Computed values

quartz-type GeO2, arsenic incorporated on the oxygen sublattice by G0W0 from r2SCAN + r2SCAN relaxation energies (remark: the host's gap may be too narrow; not converged with the cell's size; not checked against measurements) => (0/-) charge transition level above the VBM 5.12 eV
Sn on B's site beside Cl on N's site in free-standing monolayer h-BN by r2SCAN+rVV10+SOC (remark: such values missed their lab check) => (+/0) charge transition level above the VBM 0.69 eV, ε(+1/0) vs. vacuum -5.35 eV, (0/-) charge transition level above the VBM 3.06 eV, ε(0/-1) vs. vacuum -2.98 eV
wurtzite GaN in P6_3mc, No. 186, ruthenium incorporated on the gallium sublattice, in its lowest form at each charge by HSE06 hybrid DFT (remark: not checked against measurements) => (+/0) charge transition level above the VBM 2.44 eV, dε(+1/0)/dP, referenced to the VBM 4 meV/GPa, d(EC − ET)/dp, +1/0 level 34 meV/GPa
ferroelectric orthorhombic ZrO2, nitrogen incorporated on the oxygen sublattice, on the 4a site with 3 Zr + 1 O neighbours at a mean 2.23 Å by HSE06 hybrid DFT (remark: an unsure finite-size correction; the carriers may be the host's own; a charge may not be stable; the host's gap may be too narrow; not checked against measurements) => (5+/4+) charge transition level above the VBM 0.36 eV, (5+/4+) charge transition level below the CBM 5.17 eV
ferroelectric orthorhombic HfO2, ruthenium interstitial defect by HSE06 hybrid DFT (remark: a lower state may be missing; less sure for a partly filled d or f shell; the host's gap may be too narrow; this method missed its lab check) => (4+/3+) charge transition level above the VBM 0.80 eV, (4+/3+) charge transition level below the CBM 5.27 eV, (3+/2+) charge transition level above the VBM 1.75 eV, (3+/2+) charge transition level below the CBM 4.32 eV, (0/2-) charge transition level above the VBM 4.86 eV, (0/2-) charge transition level below the CBM 1.22 eV
wurtzite BeO in P6_3mc, No. 186, zinc incorporated on the beryllium sublattice by r2SCAN with HSE06 band edges (remark: the host's gap may be too narrow) => (0/2-) charge transition level above the VBM 8.66 eV, (0/2-) charge transition level below the CBM 0.91 eV
zinc-blende GaP in F-43m, Ni on Ga's site by r2SCAN with HSE06 band edges (remark: less sure for a partly filled d or f shell; a charge may not be stable; this method missed its lab check) => (2-/3-) charge transition level above the VBM 2.24 eV, (2-/3-) charge transition level below the CBM 0.02 eV
wurtzite AlN in P63mc, Hf on Al's site, in its lowest form at each charge by HSE06 hybrid DFT (remark: the spin is unsure; not checked against measurements) => (0/-) charge transition level above the VBM 5.44 eV, dε(0/-1)/dP, referenced to the VBM 11 meV/GPa, d(EC − ET)/dp, 0/-1 level 33 meV/GPa